| Compound | Case | Theory | Remark | Result |
|---|---|---|---|---|
| bare Cu(111) surface | reaction AlH3(NMe3) → AlH2(NMe3)* + H* (AlH3(NMe3) = trihydrido(trimethylamine)aluminium) at a full inhibitor layer of butanethiol (bound by BuSH → C4H9S* + ½ H2; 6.1 per nm²), 1.48 nm² cell, gas at 10 Pa | transition-state theory on optB88-vdW//r²SCAN+rVV10 | not checked against measurements; a surface atom is drawn up, over an unknown barrier; from a constrained structure, not a true saddle; with estimated vibrations | log10 of the rate constant from the adsorbed state in s⁻¹ at 250 °C -18.3 |
| bare W(110) surface | reaction [C4H9S]* + Ru(EtCp)2 → EtCp* + [C4H9S]Ru(EtCp) (Ru(EtCp)2 = bis(ethylcyclopentadienyl)ruthenium) at a full inhibitor layer of butanethiol (bound by BuSH → C4H9S* + ½ H2; 6.1 per nm²), less one molecule per cell,, 1.48 nm² cell, gas at 10 Pa | transition-state theory on rev-vdW-DF2//r²SCAN+rVV10 | not checked against measurements; from a constrained structure, not a true saddle; the reference layer relaxed to a lower form; with estimated vibrations | log10 of the rate constant from the adsorbed state in s⁻¹ at 250 °C -43.7 |
| bare Ru(0001) surface | reaction Ru(acac)3 → Ru(acac)2* + acac* (Ru(acac)3 = tris(acetylacetonato)ruthenium) at a full inhibitor layer of acetic acid (bound by AcOH → C2H3O2* + ½ H2; 7.6 per nm²), less one molecule per cell,, 1.57 nm² cell, gas at 10 Pa | transition-state theory on optB88-vdW//r²SCAN+rVV10 | not checked against measurements; a surface atom is drawn up, over an unknown barrier; from a constrained structure, not a true saddle; with estimated vibrations | log10 of the rate constant from the adsorbed state in s⁻¹ at 250 °C -49.3 |
| bare Co(0001) surface | reaction [C3H9O3Si]* + Ru(tmm)(CO)3 → [C3H9O3Si]Ru(tmm)(CO)2* + CO (Ru(tmm)(CO)3 = tricarbonyl(trimethylenemethane)ruthenium) at a full inhibitor layer of trimethoxy(propyl)silane (bound by Si(nPr)(OMe)3 → SiC6H15O3* + ½ H2; 1.4 per nm²), 1.47 nm² cell, gas at 10 Pa | transition-state theory on optB88-vdW//r²SCAN+rVV10 | not checked against measurements; an upper limit; from a constrained structure, not a true saddle; the true top may be higher; with estimated vibrations | log10 of the rate constant from the adsorbed state in s⁻¹ at 250 °C -9.2 |
| amorphous HfO2 surface with an OH density of 6.7 nm⁻² | reaction O-[C3H9Si]* + HfI4 → O-HfI3* + [C3H9Si]I at a full inhibitor layer of (dimethylamino)trimethylsilane (bound by SiMe3(NMe2) + H* → SiC3H9* + C2H7N; 2.5 per nm²), 1.19 nm² cell, gas at 10 Pa | transition-state theory on ωB97M-V//r²SCAN+rVV10 | not checked against measurements; one patch of a glass that a learned potential made; with estimated vibrations | log10 of the rate constant from the adsorbed state in s⁻¹ at 250 °C -9.7 |
| amorphous SiO2 surface with an OH density of 4.1 nm⁻² | reaction OH* + Si(nBu)(OH)3 → C4H11O3Si* + H2O (Si(nBu)(OH)3 = butyltrihydroxysilane), 1.45 nm² cell, gas at 10 Pa | transition-state theory on optB88-vdW//r²SCAN+rVV10 | r2SCAN+rVV10 missed its lab check on sticking probabilities; a higher saddle may lie on the way; one patch of a glass that a learned potential made; the adsorbed and transition states count from slightly different forms of the surface; the reference surface relaxed to a lower form; the slab has a lower form | log10 of the rate constant from the adsorbed state in s⁻¹ at 250 °C -1.5 |
| bare (100) face of TiN | reaction MoO2Cl2 → MoO2Cl* + Cl* at a full inhibitor layer of CF3C2H4SH (bound by CF3C2H4SH → C3H4SF3* + ½ H2; 5.6 per nm²), 1.78 nm² cell, gas at 10 Pa | transition-state theory on rev-vdW-DF2//r²SCAN+rVV10 | not checked against measurements; from a constrained structure, not a true saddle; its electronic state is in doubt; the top may be a constrained point on the way into the layer; with estimated vibrations | log10 of the rate constant from the adsorbed state in s⁻¹ at 400 °C -17.5 |
| amorphous TiO2 with 4.1 OH per nm² | reaction O-H* + Mo(C6H6)2 → O-Mo(C6H6)(C6H6·H)*, 1.46 nm² cell, gas at 10 Pa | transition-state theory on HSE06-D3(BJ)//r²SCAN+rVV10 | r2SCAN+rVV10 missed its lab check on sticking probabilities; a lower path may exist; an electron probably moves on adsorption; one patch of a glass that a learned potential made; the adsorbed molecule is an ion; the path was followed in a higher electronic state; with estimated vibrations | log10 of the rate constant from the adsorbed state in s⁻¹ at 250 °C -1.0 |
| bare Pt(111) surface | reaction Ru(tmm)(CO)3 → C7H5O3Ru* + H* (by C-H scission; Ru(tmm)(CO)3 = tricarbonyl(trimethylenemethane)ruthenium) at a full inhibitor layer of butylphosphonic acid (bound by BuPO3H2 → PC4H10O3* + ½ H2; 4.8 per nm²), 1.67 nm² cell, gas at 10 Pa | transition-state theory on rev-vdW-DF2//r²SCAN+rVV10 | not checked against measurements; from a constrained structure, not a true saddle; with estimated vibrations | log10 of the rate constant from the adsorbed state in s⁻¹ at 250 °C -43.9 |
| amorphous Si3N4 with 4.3×10¹⁴ cm⁻² NH2 and 4.3×10¹⁴ cm⁻² NH | reaction N-H* + MoCp2H2 → N-MoH(C5H5)2* + H2 (MoCp2H2 = bis(cyclopentadienyl)dihydridomolybdenum) at a full inhibitor layer of acetic acid (bound by AcOH + NH2* → C2H3O2* + NH3; 4.3 per nm²), less one molecule per cell,, 1.16 nm² cell, gas at 10 Pa | transition-state theory on rev-vdW-DF2//r²SCAN+rVV10 | not checked against measurements; a structure isn't fully relaxed; from a constrained structure, not a true saddle; its edge-sharing tetrahedra may be unusually reactive; one patch of a glass that a learned potential made; the slab has a lower form; with estimated vibrations | log10 of the rate constant from the adsorbed state in s⁻¹ at 250 °C -19.5 |
| Cu2O(100) slab with 5.6 bridge-bonded OH per nm² (native Cu oxide model) | reaction HfCl4 → HfCl4* (between the inhibitors) at a full inhibitor layer of 3-hexyne (bound by hexyne + H* → C6H11*; 2.8 per nm²), 1.43 nm² cell, gas at 10 Pa | transition-state theory on rev-vdW-DF2//r²SCAN+rVV10 | not checked against measurements; a lower path may exist; from a constrained structure, not a true saddle; the top may be a constrained point on the way into the layer; with estimated vibrations | log10 of the rate constant from the adsorbed state in s⁻¹ at 250 °C 3.0 |
| bare Rh(111) surface | reaction Hf(NMe2)4 → Hf(NMe2)3* + NMe2* (Hf(NMe2)4 = tetrakis(dimethylamido)hafnium), 0.99 nm² cell, gas at 10 Pa | transition-state theory on optB88-vdW//r²SCAN+rVV10 | r2SCAN+rVV10 missed its lab check on sticking probabilities; crowded by its periodic images; its electronic state is in doubt; r2SCAN+rVV10's magnetism here may be an artefact; with estimated vibrations | log10 of the rate constant from the adsorbed state in s⁻¹ at 250 °C 5.9 |
| m-ZrO2(-111), hydroxylated with 4.5 μ2-OH per nm², bearing the product of O-H* + MoOCl4 → O-MoOCl3* + HCl | reaction MoOCl3* + H2 → MoHCl3(OH)*, 1.33 nm² cell, gas at 10 Pa | transition-state theory on optB88-vdW//r²SCAN+rVV10 | not checked against measurements; with estimated vibrations | log10 of the rate constant from the adsorbed state in s⁻¹ at 250 °C -8.0 |
| amorphous MoO3 with 4.1 OH per nm² (a model of molybdenum's native oxide) | reaction O-[C6H11]* + Hf(NMe2)4 → O-Hf(NMe2)3* + [C6H11]NMe2 (Hf(NMe2)4 = tetrakis(dimethylamido)hafnium) at a full inhibitor layer of 3-hexyne (bound by hexyne + H* → C6H11*; 2.7 per nm²), less one molecule per cell,, 1.46 nm² cell, gas at 10 Pa | transition-state theory on HSE06-D3(BJ)//r²SCAN+rVV10 | not checked against measurements; from a constrained structure, not a true saddle; its electronic state is in doubt; one patch of a glass that a learned potential made; with estimated vibrations | log10 of the rate constant from the adsorbed state in s⁻¹ at 250 °C 3.8 |
| distorted bare cubic TaN(100) surface | reaction [C5H4N]* + HfCl4 → Cl* + [C5H4N]HfCl3* at a full inhibitor layer of pyridine (bound by pyridine → C5H4N* + ½ H2; 5.2 per nm²), 1.54 nm² cell, gas at 10 Pa | transition-state theory on optB88-vdW//r²SCAN+rVV10 | not checked against measurements; from a constrained structure, not a true saddle; its electronic state is in doubt; the ideal slab's distortion is peculiar to this cell; the reference layer relaxed to a lower form; with estimated vibrations | log10 of the rate constant from the adsorbed state in s⁻¹ at 250 °C -29.0 |
| amorphous InGaZnO4 surface with an OH density of 6.9 nm⁻² | reaction [C6H6N]* + Ru(tmm)(CO)3 → [C6H6N]Ru(tmm)(CO)2* + CO (Ru(tmm)(CO)3 = tricarbonyl(trimethylenemethane)ruthenium) at a full inhibitor layer of aniline (bound by aniline + OH* → C6H6N* + H2O; 4.3 per nm²), less one molecule per cell,, 1.16 nm² cell, gas at 10 Pa | transition-state theory on rev-vdW-DF2//r²SCAN+rVV10 | not checked against measurements; a higher saddle may lie on the way; a spectator ligand has slipped on or left its metal; one patch of a glass that a learned potential made; the slab has a lower form; with estimated vibrations | log10 of the rate constant from the adsorbed state in s⁻¹ at 250 °C -18.3 |